Computed values

1. Al₂BP₃O₁₂(0001) (P6₃/m, hexagonal): r2SCAN meta-GGA ionization potential (IP) 6.69 eV